First-principles data

monoclinic HfO₂, pair made of titanium at the hafnium position and barium at the hafnium position (Ti_Hf–Ba_Hf), charge -1, spin 1/2, about C1 symmetry, nucleus: Hf with 7 O at 2.04 to 2.20 Å, 2.15 Å from the atom with the most spin
functional: r²SCAN on HSE06 geometries
remark: this charge is never the stable one
net spin on the atom (in its Voronoi cell): -0.007 electrons